Simulation summary

The (1 1 0) facet of VWMoRu (F-43m, #216) (6.5 Å film) was studied in MS1 (remark: doubtful: it includes the strain energy of another functional's geometry), where its surface energy equals 3.03 J/m².
Within r2SCAN+rVV10, the (11-20) facet of CsScMnBr6 (P312, #149) (10.2 Å film) (remark: doubtful: it includes the strain energy of another functional's geometry) is found to have a surface energy of 0.26 J/m².
The (0 1 0) facet of NbV2W3Mo6 (Cmmm, #65) (4.7 Å film) was studied in MS-PBEl (remark: doubtful: it includes the strain energy of another functional's geometry), where its surface energy equals 3.73 J/m².
Within LDA, the (1 0 0) facet of K5H4F (Immm, #71) (5.9 Å film) (remark: doubtful: it includes the strain energy of another functional's geometry) is found to have a surface energy of 0.41 J/m².
The (1 1 0) facet of SnS2 (I-42d, #122) (10.1 Å film) was studied in optB88-vdW (remark: doubtful: it includes the strain energy of another functional's geometry), where its surface energy equals 0.66 J/m².
Within LDA, the (10-10) facet of SrTe (P6_3/mmc, #194) (8.0 Å film) (remark: doubtful: it includes the strain energy of another functional's geometry) is found to have a surface energy of 0.50 J/m².
The (1 1 0) facet of BaCu4P2 (C2/m, #12) (7.6 Å film) was studied in r2SCAN+SOC, where its surface energy equals 0.87 J/m².
The (0 1 0) facet of Ge3SSeTe (Cm, #8) (5.9 Å film) was studied in LDA (remark: doubtful: it includes the strain energy of another functional's geometry), where its surface energy equals 0.52 J/m².
The (110) surface of M-type GdTaO4 (C2/c) (14.4 Å film) was studied in HSEsol (remark: doubtful: it includes the strain energy of another functional's geometry), where its surface energy equals 1.17 J/m².
Within PET-OMat-S (machine-learned potential), the (1 0 1) facet of LaCr2P2 (I4/mmm, #139) (7.1 Å film) is found to have a surface energy of 1.36 J/m².
Within PET-OMat-S (machine-learned potential), the (1 0 0) facet of orthorhombic TbCoO3 (5.5 Å film) is found to have a surface energy of 1.10 J/m².
The (0 1 0) facet of WMo2Ge6 (Fmmm, #69) (8.2 Å film) was studied in MS1 (remark: doubtful: it includes the strain energy of another functional's geometry), where its surface energy equals 1.71 J/m².